Simulation summary

When an O atom (bonded to 1 In, 1 Ga and 2 Zn at 1.96 to 2.12 Å) in amorphous oxide with a metal composition of In:Ga:Zn = 2:3:1 (defect-free, quenched sample 3) is calculated with HSE06 on r²SCAN geometries (remark: such values missed their lab check; a learned potential made the glass), the ¹⁷O C_Q is -1.09 MHz. We ran r²SCAN ΔSCF on r²SCAN+rVV10 geometries on a Zn atom (bonded to 4 O of the surface) of the adsorbed product of the step O-H* + O-ZnEt* → (O)2Zn* + C2H6 (earlier: ZnEt2 binds at O-H and loses Et as C2H6) on OH-terminated β-Ga<sub>2</sub>O<sub>3</sub>(010) with 5.8 terminal and 5.8 bridging hydroxyls per nm² (coverage 0.73 per nm²) (remark: not checked against measurements; the product may have lower forms) and found that its Zn 2p3/2 BE shift referenced to Zn bonded to 2 C in the free diethylzinc molecule is -1.39 eV, its initial-state part of the Zn 2p3/2 shift (relative to Zn bonded to 2 C in gaseous ZnEt2) is -0.95 eV and its final-state (screening) part of the Zn 2p3/2 shift (relative to Zn bonded to 2 C in gaseous ZnEt2) is -0.44 eV. We ran DFT-LDA on monoclinic (P21/c) HfO2 with Y on 6.25% of the cation sites and H on 3.12% of the anion sites (stress-free, one quasi-random Hf30Y2O62H2 cell) (remark: not checked against measurements) and found that its shortest cell edge in the pseudocubic setting is 5.072 Å, its b<sub>pc</sub> (a<sub>pc</sub> ≤ b<sub>pc</sub> ≤ c<sub>pc</sub>) is 5.141 Å and its longest pseudocubic axis is 5.237 Å. When a Zn atom (bonded to 4 O; 3.49 Å from the defect) at interstitial H (charge +1; as a hydroxyl; nearest metals In at 2.4 Å, Zn at 2.4 Å, In at 2.7 Å, Zn at 2.7 Å and In at 2.7 Å) in amorphous In-Zn oxide (In:Zn = 1:1) is calculated with HSE06 on r²SCAN geometries (remark: such values missed their lab check; a learned potential made the glass; the sign means little, as η is near 1), the electric quadrupole interaction constant C_Q(⁶⁷Zn) is -13.5 MHz. We ran a mean-field microkinetic model on rev-vdW-DF2 (worse than guessing on published processes) on thermal ALD of Ni on Ni(111) from NiCp(NO), then chd (doses: 10 Pa for 2 s then 100 Pa for 10 s, with 5 s purges, chd: 1,3-cyclohexadiene) (remark: this model missed its lab check; may miss an oxide, with no Hubbard U; the model has no sink for the precursor's carbon, so any that stays limits growth; self-limited growth, with solid C favoured) and found that its net Ni GPC at 300 °C is 1.4 atoms/nm² and its net Ni GPC at 400 °C is 1.4 atoms/nm². We ran DD-PBE0 on HSE06 geometries on Ni on Zr's site in monoclinic ZrO2 in P21/c (charge -1, spin 1/2, about C1 symmetry, nucleus: Ni with 6 O at 1.86 to 2.19 Å, part of the defect and with the most spin) (remark: transition-metal guests' couplings missed their lab check; the orbital term is left out, and may be large) and found that its ⁶¹Ni anisotropic hyperfine interaction constant b (A<sub>∥</sub> = a + 2b) is -67.2 MHz. When defect complex of an oxygen vacancy and an added hydrogen atom near the a-Al<sub>2</sub>O<sub>3</sub>/a-InGaZn<sub>4</sub>O<sub>7</sub> heterointerface (0.4 Å into the amorphous Al2O3 from interface 2) is calculated with r²SCAN (remark: one site in one model; one charge is only metastable; the passivant doesn't stay bonded at the defect; includes a wider rearrangement of the stack; an unsure charge correction; the same calculation in HSE06 missed its lab check), the (+3/+1) charge transition level above the VBM of amorphous InGaZn<sub>4</sub>O<sub>7</sub> is 2.18 eV. When a C atom (in C9H24NO3Si, which has no bond to the surface; bonded to 2 H, O and C; 4.1 Å above the adsorbate-free surface's top heavy atom; one of 2 alike) of reacted (3-aminopropyl)triethoxysilane (turned into C9H24NO3Si (with H from the slab, with no bond to the surface)) on Ru(0001)-(1×1)-H with H in all fcc hollows (coverage 0.63 per nm²) is calculated with PBEsol ΔSCF on r²SCAN+rVV10 geometries (remark: not checked against measurements; other products may be lower; the hole is probably overscreened in this small cell), the core-level C 1s binding-energy shift (relative to C bonded to 2 H, O and C in gaseous APTES, after adding the adsorbate-free surface's work function) is 0.25 eV. We ran rev-vdW-DF2 on the band of the symmetric Si-Cl stretch of Cl bonded to Si (one mode per cell) at the reacting site before the step O-SiHCl2* + H2O → O-SiHCl(OH)* + HCl (earlier: SiHCl3 binds at O-H and loses Cl as HCl) on a-SiO<sub>2</sub> with 4.1 surface OH sites per nm² (1.5 nm² cell) (remark: such values missed their lab check in r2SCAN+rVV10; one small patch, and a learned potential made the glass; less sure, as it couples to atoms that were held) and found that its harmonic frequency is 483 1/cm. We ran LAK on r²SCAN geometries on an O atom (neighbours Ga at 2.01 Å (which has 5 O), Ga at 2.07 Å (4 O), Ga at 2.11 Å (3 O), In at 2.17 Å (6 O); 2.64 Å from the defect) at an O vacancy holding one H (charge 0; as H on metal; the missing O was bonded to 3 Ga; nearest metals Ga at 1.6 Å, Ga at 1.9 Å, Ga at 2.3 Å, In at 3.3 Å and In at 3.7 Å) in non-crystalline In-Ga oxide of metal composition In:Ga = 1:2 (remark: not checked against measurements; a learned potential made the glass; it may ionize in a larger cell; this form is never the stable one in HSE06) and found that its Fermi contact coupling A<sub>iso</sub> of ¹⁷O is -141 MHz, its principal ¹⁷O hyperfine coupling constant of smallest magnitude is -123 MHz, its oxygen-17 principal hyperfine parameter A of intermediate magnitude is -124 MHz and its largest-magnitude principal value of the ¹⁷O hyperfine tensor is -176 MHz. We ran LAK on r²SCAN geometries on a Zn atom (bonded to 4 O; 3.91 Å from the defect) at an O vacancy with one H 3.6 Å away (charge -1; as H on metal; the missing O was bonded to 1 In, 2 Ga and 1 Zn; the metals nearest to the vacant site are Ga at 1.3 Å, In at 1.7 Å, Zn at 2.7 Å, Ga at 3.1 Å and Zn at 3.3 Å) in amorphous oxide with a metal composition of In:Ga:Zn = 2:1:3 (remark: such values missed their lab check; a learned potential made the glass; metals trap two of the electrons, and in HSE06 such forms are almost never as stable as charge +1) and found that its electric quadrupole interaction constant C_Q(⁶⁷Zn) is 38.9 MHz. We ran HSE on C on Si's site with added F near the interface of nitrided SiO2 on the polar faces of 4H-SiC (0.7 Å into the 4H-SiC from interface 1, the Si face, (0001), of 4H-SiC against nitrided SiO2) (remark: one site in one model; one charge is only metastable; this method missed its lab check) and found that its thermodynamic transition level ε(+3/+1) relative to the 4H-SiC valence band maximum is -0.35 eV and its thermodynamic transition level ε(+2/+1) relative to the 4H-SiC valence band maximum is -2.12 eV.